First-principles data

[DFT-r2SCAN] MoGe5N8 (Pmma), close pair (remark: doubtful: the moment doesn't fit the electron count, so bands are partly filled on this k-mesh): net spin magnetisation per cell = 1.333 Bohr magnetons, max. atomic spin moment m_s = 0.432 Bohr magnetons
[LDA+U] K6Fe2O5 (Cm), neutral oxygen vacancy (site 3 of 3), 26-atom simulation cell: net spin magnetisation per cell = 0.005 Bohr magnetons, max. atomic spin moment m_s = 3.659 Bohr magnetons